Computed values

RuSi (No. 221), Rh diffusion by exchange with a vacancy, substituting for Ru, as a complex with a vacant Ru site by PBEsol on r2SCAN geometries (remark: the same calculation in r2SCAN missed its lab check; an upper bound; sensitive to the numerical settings) → activation energy of diffusion at a fixed vacancy concentration 3.88 eV
fluorinated monoclinic HfO2(-111) with a surface F density of 18.3 × 10¹⁴ cm⁻², O atom (bonded to C, and to Hf of the surface) of intact adsorbed CoCp(CO)2, adsorbate coverage of 0.76 per nm² by r2SCAN on r2SCAN+rVV10 geometries (remark: the surface is metastable, as it has a lower form; a bond of the surface opens) → Bader charge of O (ground state) -1.25 e, Bader charge of O (with the core hole, counting its charge) -0.76 e, adsorbate's gain of Bader electrons with the core hole (which overstates the charge transfer) 0.11
acetylacetone (enol) adsorbed on fluorinated anatase TiO2(001), with 4.7 terminal F per nm², undissociated, 0.78 molecules/nm² by ωB97M-V//r2SCAN+rVV10 (remark: not checked against measurements; the real surface's reconstruction is left out) → adsorption energy (negative if bound) -1.35 eV
Co(20-23) slab (No. 194), miscut from (10-11), no reconstruction, short first interlayer spacing on the terrace, second-lowest-energy step-edge termination (PBEsol), minimum coordination number 7 at Co by GGA-PBEsol (remark: not checked against measurements) → surface energy 2.98 J/m2; vs experiment: Co (phase not stated): mean surface energy = 1.95 J/m² (at melting point)